Computed values

hybrid DFT (HSE06) gives Si$_3$N$_4$/GaN(1$\bar{1}$00) interface with a nearby nitrogen vacancy (site in the amorphous Si$_3$N$_4$ film, 5.2 Å off interface 2, CN = 3 (Si)) (remark: one site in one model; one charge is only metastable; this method missed its lab check; includes rebonding) a vertical level above valence band of GaN (charge -1 to 0) of 1.82 eV, a relaxation energy after the vertical transition (charge -1 to 0) of 2.01 eV and a mass-weighted displacement ΔQ between the charge states (0/-1) of 8.8 amu^½ Å.
hybrid DFT (HSE06) predicts that Al$_2$SiO$_5$/GaN(0001) interface with a nearby oxygen vacancy (3.0 Å deep in amorphous Al$_2$SiO$_5$, from the Ga-face GaN(0001) interface (no. 1), at a site with bonds to 1 Al and 1 Si) (remark: one site in one model; a metastable level; includes a wider rearrangement of the stack; not converged with the cell's size; a lower structure may be missing; this method missed its lab check; includes rebonding) has a vertical level above valence band of GaN (charge +1 to +2) of -0.30 eV, a relaxation energy after the vertical transition (charge +1 to +2) of 3.36 eV and a mass-weighted displacement ΔQ between the charge states (+2/+1) of 16.2 amu^½ Å.
hybrid DFT (HSE06) gives a Ga-site vacancy close to the interface of SiO$_2$ on the polar GaN faces (d = 3.3 Å from interface 1 into GaN, (0001) Ga-face of GaN abutting SiO$_2$, NN: 4 N) (remark: one site in one model; not converged with the cell's size; this method missed its lab check) a vertical level above valence band of GaN (charge -2 to -3) of 2.91 eV, a relaxation energy after the vertical transition (charge -2 to -3) of 0.72 eV, a vertical level above valence band of GaN (charge -3 to -2) of 1.60 eV, a relaxation energy after the vertical transition (charge -3 to -2) of 0.59 eV and a mass-weighted displacement ΔQ between the charge states (-2/-3) of 1.8 amu^½ Å.
hybrid DFT (HSE06) predicts that HfO$_2$/GaN(0001) interface with a nearby nitrogen vacancy (0.9 Å deep in GaN from interface 2, the N-polar (000$\bar{1}$) face of GaN in contact with HfO$_2$, coordinated by 3 Ga and 1 Hf) (remark: one site in one model; a metastable level; this method missed its lab check; includes rebonding) has a vertical level above valence band of GaN (charge 0 to +1) of 1.66 eV, a relaxation energy after the vertical transition (charge 0 to +1) of 1.21 eV and a mass-weighted displacement ΔQ between the charge states (+1/0) of 17.8 amu^½ Å.
hybrid DFT (HSE06) predicts that a Ga vacancy near the interface of pseudomorphic Al0.25Ga0.75N on GaN(0001) (4.2 Å into the GaN from interface 2, the N face, (000-1), of GaN against Al0.25Ga0.75N, at a site bonded to 4 N) (remark: one site in one model; this method missed its lab check) has a vertical level above valence band of GaN (charge -2 to -3) of 2.92 eV, a relaxation energy after the vertical transition (charge -2 to -3) of 0.69 eV, a vertical level above valence band of GaN (charge -3 to -2) of 1.70 eV, a relaxation energy after the vertical transition (charge -3 to -2) of 0.54 eV and a mass-weighted displacement ΔQ between the charge states (-2/-3) of 1.8 amu^½ Å.